First-principles data

Task: estimate the hybrid DFT (HSE06) result for the (110) surface of Nb5Pt4Cu (P4/mmm) (7.9 Å film).
Answer: WF 4.4 eV

Task: estimate the DFT (r2SCAN) result for CoPtIr2Ge2Si6 (Pm).
Answer: enthalpy of formation -0.4 eV/atom

Task: estimate the DFT (LDA) result for an ordered LaP0.2Sb0.8(110) slab (I4/mmm, #139) (12.7 Å film).
Answer: WF 4.1 eV

Task: estimate the TM result for In6N2P3Sb (Pm, #6).
Answer: near-Fermi-level density of states (DOS, window half-width ≈ 0.4 eV) 0.100 states/eV per atom

Q: What does r2SCAN+rVV10 give for AgCuF6 (R-3)?
A: The largest local magnetic moment (spin contribution) is 1.088 μB.

Task: estimate the HSE06+D3(BJ) result for As14Be2Te19 (P1, #1) (far pair).
Answer: computed HOMO-LUMO gap 0.189 eV

Q: What does PBEsol+D3(BJ) give for BaBi2B2O7 (R32, #155)?
A: The V/N is 14 A^3/atom.

Task: estimate the DFT (LDA) result for a SrScAgSeTe2(110) slab (Cmcm, #63) (8.1 Å film) (remark: doubtful: it includes the strain energy of another functional's geometry).
Answer: surface energy per unit area 0.7 J/m^2

Q: What does DFT (r2SCAN) give for a (11-20)-oriented surface of mercury zinc telluride HgZn2Te3 (P3m1, #156) (6.6 Å film)?
A: The CBM depth below vacuum is 3.7 eV.

Q: What does vdW-DF2 give for a rhodium atom occupying a titanium lattice site in anatase (TiO2) (1 in 10)?
A: The total spin magnetic moment of the cell is 1 μB and the largest local magnetic moment (spin contribution) is 0.574 μB.

Q: What does DFT (r2SCAN) give for a cadmium atom occupying a palladium lattice site in intermetallic PdTl2 (I4/mcm, #140) (1 in 8)?
A: The unit-cell parameter a is 6.854 angstrom, the unit-cell parameter c is 5.893 angstrom, the average bond length at the dopant site (10 nearest neighbors) is 3.020 angstrom and the volumetric strain based on volume per atom is 2.370 %.

Q: What does DFT (PBEsol) give for a neutral manganese-on-germanium antisite in manganese aluminum germanide MnAlGe (Pnma, #62) (24-atom cell) (remark: doubtful: the moment doesn't fit the electron count, so bands are partly filled on this k-mesh)?
A: The total spin magnetic moment of the cell is 3.161 μB and the largest local magnetic moment (spin contribution) is 2.822 μB.